Computed values

hydrogenated amorphous silicon carbonitride (SiCN:H) with 39% H (modelled as Si36N22C28H54), reaction Si-H + HCl → Si-Cl + H2 of one molecule with one Si-H bond, at one 1.5 Å bond picked for a low transition state, with the attacked Si bonded to 1 H, 2 N and 1 C, and the leaving H to 1 Si by r²SCAN on r²SCAN+rVV10 geometries (remark: barely checked against measurements; the glass is a bond-switching model; probably about 0.2 eV too low, to judge by coupled cluster on molecules) => transition-state energy (relative to the free gas and the empty glass) 0.89 eV, activation barrier (from the molecule's lowest state beside the bond) 0.28 eV
CH2NCCH adsorbed on the Ru(10-11) surface by r²SCAN+rVV10//rev-vdW-DF2 (remark: the same calculation in rev-vdW-DF2 missed its lab check on binding energies) => harmonic free energy of adsorption at 10 Pa (200 °C) -3.55 eV, harmonic free energy of adsorption at 10 Pa (300 °C) -3.24 eV, harmonic free energy of adsorption at 10 Pa (400 °C) -2.94 eV
*SiFN(CH3)2 → *SiN(CH3)2 + *F on NbSi2(10-12) (Si-terminated) by rev-vdW-DF2 (remark: this method missed its lab check) => activation barrier from the adsorbed reactant 0.93 eV
β-Si3N4, Si-on-N antisite defect, 3-fold Si-coordinated N site, mean distance 1.73 Å, total magnetic moment 0 μB for q = +1 and 1 μB for q = 0 by r²SCAN (remark: one charge is never the lowest (negative U); other motions may carry the capture; such barriers missed their lab check, and real ones can be far lower) => Marcus capture barrier (hole capture at charge 0) 0.52 eV
asymmetric 33.6° grain boundary (-2 -13 5)/(-3 -3 2) (Σ33) in bcc Mo by PBEsol + Landauer transport (remark: the same calculation in r2SCAN missed its lab check) => specific resistance 0.813 fΩ m², mean electron reflection probability (incident from the (-2 -13 5) grain) 50.9 %, mean electron reflection probability (incident from the (-3 -3 2) grain) 50.1 %, Landauer conductance per area 0.6213 ×10¹⁵ S/m²
dehydrated amorphous SiO2 with 1.4 free OH groups per nm² and strained, exposed Si atoms, reaction [C4H9S]* + HfCl4 → Cl* + [C4H9S]HfCl3 at a full inhibitor layer of butanethiol (bound by BuSH → C4H9S* + H*; 0.7 per nm²), 1.45 nm² periodic slab, gas held at 10 Pa by transition-state theory on optB88-vdW//r²SCAN+rVV10 (remark: not checked against measurements; one patch of a glass that a learned potential made; the slab has a lower form; with estimated vibrations) => log10 of the rate constant of the reaction from the adsorbed state in s⁻¹ (250 °C) -2.2
reaction Rh(EtCp)* → Rh* + (EtCp)* on Rh(211) by RPBE//rev-vdW-DF2 (remark: an earlier saddle may be higher) => activation barrier from the adsorbed reactant 0.67 eV
O vacancy near the Al2O3/4H-SiC(0001) interface, 3.4 Å into the amorphous Al2O3 from interface 1, the Si face, (0001), of 4H-SiC against Al2O3, at a site bonded to 3 Al, Fermi level at the VBM of 4H-SiC, against O2 molecules by HSE06 (remark: one site in one model; not checked against measurements) => formation energy (charge 0) 6.75 eV
InGaZnO4 (amorphous), O atom (bonded to 2 In and 1 Ga; to 2 In and 2 Ga without the defect; 3.30 Å from the defect) at an O vacancy holding two H (charge 0; as two H on metals; the missing O was bonded to 1 Ga and 3 Zn; nearest metals Zn at 1.7 Å, Zn at 1.9 Å, Zn at 2.5 Å, Ga at 3.1 Å and In at 3.4 Å) by r²SCAN (remark: such values missed their lab check; a learned potential made the glass) => quadrupole coupling C_Q of ¹⁷O 4.48 MHz, field-gradient asymmetry η 0.75
RuAl (Pm-3m), Ta on Al's site by PBEsol on r²SCAN geometries (remark: not checked against measurements) => solution energy (against bulk Ta and bulk Al) -0.44 eV
tetragonal (P42/nmc) HfO2 with Al on 6.25% of the cation sites and compensating vacancies on 1.56% of the O sites, stress-free, one quasi-random Hf30Al2O63 cell by PBEsol (remark: the same calculation in r2SCAN+rVV10 missed its lab check; the tetragonal cell is distorted, and is tetragonal only on average) => energy relative to the polar Pca21 phase 20.1 meV per formula unit
HfO2(-111) (monoclinic, hydroxylated, terminal OH 2.3/nm², bridging OH 2.3/nm²), band of the torsion of OH bonded to Hf (one mode per cell) at the reacting site before the step (O)2HfCl2* + H2O → (O)2HfCl(OH)* + HCl (earlier: HfCl4 binds at O-H and loses Cl as HCl, then the grafted group loses Cl as HCl to another O-H), computational cell 1.3 nm² in area by rev-vdW-DF2 (remark: such values missed their lab check in r2SCAN+rVV10) => harmonic wavenumber 538 cm-1